DFT results

According to r²SCAN, InGa$_{3}$BBi$_{5}$ (No. 160) (using the InGa$_{3}$BSb$_{5}$ cell parameters) has an average nearest-neighbour interatomic distance of 2.577 Å and an average distance from the Bi site to the atoms in its nearest-neighbour shell of 2.634 Å.
According to r²SCAN, Zn$_{6}$TiLu$_{5}$ (No. 71) (using the Y$_{5}$TiZn$_{6}$ cell parameters) has an average nearest-neighbour interatomic distance of 2.971 Å and a mean bond length between the Lu site and its 14 nearest neighbours of 3.226 Å.
At the rev-vdW-DF2 level, HgClI (No. 11) (using the CdClI cell parameters) shows an average nearest-neighbour interatomic distance of 2.709 Å and a mean bond length between the Hg site and its 6 nearest neighbours of 2.882 Å.
According to r2SCAN+D3(BJ), C$_{12}$H$_{6}$S$_{6}$ (No. 15) (using the C$_{12}$H$_{6}$Se$_{6}$ cell parameters) has an average nearest-neighbour interatomic distance of 1.321 Å and an average distance from the S site to the atoms in its nearest-neighbour shell of 1.745 Å.